Simulation summary

## α-cristobalite SiO2(101) terminated by 4.9 non-geminal single silanol groups per nm², reaction O-AlMeCl* + O3 → O-AlCl(CH2-OOOH)* (oxidant's insertion; following O-H* + AlMe2Cl → O-AlMeCl* + CH4; the grafted Al is bonded to one O and one OH of the surface), surface cell area 1.63 nm²
transition-state theory on r2SCAN+rVV10 results
remark: not checked against measurements; one determinant describes ozone poorly; the saddle may be that of another motion
log10 of the reaction rate per free site in s⁻¹ from the gas at 1 Torr and 100 °C: 1.0
log10 of the reaction rate per free site in s⁻¹ from the gas at 1 Torr and 200 °C: 1.2
log10 of the reaction rate per free site in s⁻¹ from the gas at 1 Torr and 300 °C: 1.4
log10 of the reaction rate per free site in s⁻¹ from the gas at 1 Torr and 400 °C: 1.5
base-10 logarithm of the rate constant (s⁻¹) at 100 °C, with the adsorbed state as the initial state: 6.4
base-10 logarithm of the rate constant (s⁻¹) at 200 °C, with the adsorbed state as the initial state: 7.7

## hydroxylated α-Al2O3 substrate, (0001) face, bridging OH site density 15.3 nm⁻², reaction O-AlMe2* + N2O → O-AlMe(OMe)* + N2 (oxidant's insertion; following O-H* + AlMe3 → O-AlMe2* + CH4; the grafted Al is bonded to one O and one OH of the surface), surface cell area 1.37 nm²
transition-state theory on ωB97M-V//r2SCAN+rVV10 results
remark: not checked against measurements
log10 of the reaction rate per free site in s⁻¹ from the gas at 1 Torr and 100 °C: -18.6
log10 of the reaction rate per free site in s⁻¹ from the gas at 1 Torr and 200 °C: -14.1
log10 of the reaction rate per free site in s⁻¹ from the gas at 1 Torr and 300 °C: -11.2
log10 of the reaction rate per free site in s⁻¹ from the gas at 1 Torr and 400 °C: -9.1
base-10 logarithm of the rate constant (s⁻¹) at 100 °C, with the adsorbed state as the initial state: -13.7
base-10 logarithm of the rate constant (s⁻¹) at 200 °C, with the adsorbed state as the initial state: -8.3

## stepped H-covered Si(001)-(2×1) with SB steps of the rebonded type, reaction SiH3(g) + H* → SiH4(g) (abstraction by a radical) at a surface Si atom that is rebonded to a step, surface cell area 4.73 nm²
transition-state theory on RPBE//r2SCAN+rVV10 results
remark: r2SCAN+rVV10 missed its lab check on barriers; a barrierless path may exist
log10 of the reaction rate per free site in s⁻¹ from the gas at 1 Torr and 400 °C: 3.0
log10 of the reaction rate per free site in s⁻¹ from the gas at 1 Torr and 600 °C: 3.4
log10 of the reaction rate per free site in s⁻¹ from the gas at 1 Torr and 800 °C: 3.7
log10 of the reaction rate per free site in s⁻¹ from the gas at 1 Torr and 1000 °C: 3.9

## hydroxylated monoclinic-phase HfO2 (-111), OH site density 2.3 per nm² terminal plus 2.3 per nm² bridging, reaction O-SiH2(NEt2)* + H2O → O-SiH2(OH)* + HNEt2 (co-reactant's ligand exchange; following O-H* + SiH2(NEt2)2 → O-SiH2(NEt2)* + HNEt2; the grafted Si is bonded to one O of the surface), surface cell area 1.31 nm²
transition-state theory on RPBE//r2SCAN+rVV10 results
remark: r2SCAN+rVV10 missed its lab check on barriers; a higher saddle may lie on the way; the barrier may be largely the molecule's release from another site; this method's largest rise lies between other states
log10 of the reaction rate per free site in s⁻¹ from the gas at 1 Torr and 300 °C: 2.8
log10 of the reaction rate per free site in s⁻¹ from the gas at 1 Torr and 400 °C: 2.7
base-10 logarithm of the rate constant (s⁻¹) at 100 °C, with the adsorbed state as the initial state: 9.8
base-10 logarithm of the rate constant (s⁻¹) at 200 °C, with the adsorbed state as the initial state: 10.5
base-10 logarithm of the rate constant (s⁻¹) at 300 °C, with the adsorbed state as the initial state: 11.0
base-10 logarithm of the rate constant (s⁻¹) at 400 °C, with the adsorbed state as the initial state: 11.4

## Ge(111):H (1 H per top Ge), etch step (*Ge)GeF3 + H2O(g) → *GeH + GeF3(OH)(g) (H2O breaking the last Ge-Ge back bond), 1.25 nm² supercell
transition-state theory on HSE06-D3(BJ)//r2SCAN+rVV10 with a ωB97M-V cluster correction results
remark: r2SCAN+rVV10 missed its lab check on barriers
log10 of the reaction rate per free site in s⁻¹ from the gas phase at 1 Torr and 25 °C: -32.9
log10 of the reaction rate per free site in s⁻¹ from the gas phase at 1 Torr and 250 °C: -17.8
log10 of the reaction rate per free site in s⁻¹ from the gas phase at 1 Torr and 600 °C: -9.6
log10 of the forward rate constant (s⁻¹) at 25 °C, starting from the adsorbed reactant: -27.5
log10 of the forward rate constant (s⁻¹) at 250 °C, starting from the adsorbed reactant: -10.5
log10 of the forward rate constant (s⁻¹) at 600 °C, starting from the adsorbed reactant: -1.5

## a-Si2N2O (1.7 NH2 nm⁻², 3.4 OH nm⁻², 3.4 NH nm⁻²), etch step (*NH)(*O)Si(OH)2 + H2O(g) → (*NH)Si(OH)3 + *OH (H2O breaking the Si-O back bond; once the site has reacted with 1 H2O), initial coordination shell of the reacting Si: 3 O at 1.62, 1.63 and 1.66 Å plus 1 N at 1.71 Å, scissile bond 1.66 Å, supercell area 1.18 nm²
transition-state theory on r2SCAN+rVV10 results
remark: this method missed its lab check on barriers; its edge-sharing tetrahedra may be unusually reactive; one patch of a glass that a learned potential made; one site of one small amorphous model; the surface is metastable, as it has a lower form
log10 of the reaction rate per free site in s⁻¹ from the gas phase at 1 Torr and 250 °C: -10.5
log10 of the reaction rate per free site in s⁻¹ from the gas phase at 1 Torr and 600 °C: -5.4
log10 of the forward rate constant (s⁻¹) at 25 °C, starting from the adsorbed reactant: -21.2
log10 of the forward rate constant (s⁻¹) at 250 °C, starting from the adsorbed reactant: -6.8
log10 of the forward rate constant (s⁻¹) at 600 °C, starting from the adsorbed reactant: 0.8

## (0001) face of beta-Si3N4 bearing 6.0 fluorine atoms and 6.0 NH per square nanometer, ligand transfer F* + SiCl3(CH3) → Cl* + SiFCl2(CH3), which hands Cl to a top Si atom (originally bonded to 3 N and 1 F), surface unit cell of 1.50 nm²
transition-state theory on HSE06-D3(BJ)//r2SCAN+rVV10 results
remark: r2SCAN+rVV10 missed its lab check on barriers
log10 of the reaction rate per free site (s⁻¹) from the gas at 1 Torr and 150 °C: -22.6
log10 of the reaction rate per free site (s⁻¹) from the gas at 1 Torr and 250 °C: -18.2
log10 of the reaction rate per free site (s⁻¹) from the gas at 1 Torr and 350 °C: -15.2
base-10 logarithm of the forward rate constant in s⁻¹ at 150 °C, with the adsorbed state as the initial state: -16.3
base-10 logarithm of the forward rate constant in s⁻¹ at 250 °C, with the adsorbed state as the initial state: -11.0
base-10 logarithm of the forward rate constant in s⁻¹ at 350 °C, with the adsorbed state as the initial state: -7.4

## bare InP(110) surface, reaction GeH4(g) → GeH3* + H* (dissociative adsorption; GeH3 goes to the In atom and H to the P atom) at two bonded surface atoms (bare In and bare P), surface cell area 1.47 nm²
transition-state theory on RPBE//r2SCAN+rVV10 results
remark: r2SCAN+rVV10 missed its lab check on barriers
log10 of the reaction rate per free site in s⁻¹ from the gas at 1 Torr and 400 °C: -6.5
log10 of the reaction rate per free site in s⁻¹ from the gas at 1 Torr and 550 °C: -4.6
log10 of the reaction rate per free site in s⁻¹ from the gas at 1 Torr and 700 °C: -3.2